Computed values

When Sr3CdRhO6 (space group #167) is calculated with r²SCAN, the spin splitting between the valence band edges is 0.19 eV and the CBM offset between the two spin channels is 2.47 eV.